Calculated properties

Q: What does DFT (r2SCAN) give for substitutional P on the Al sublattice at the L12 Al3Sc Σ11[1-10](113) STGB (most favorable segregation site, 1 solute per 1.11 nm²)?
A: The shortest P-Sc distance from the solute is 2.69 angstrom, the shortest P-Al distance from the solute is 2.78 angstrom, the Bader charge of the phosphorus solute is -1.88 e and the V_Voronoi of the P solute is 16.8 Å3.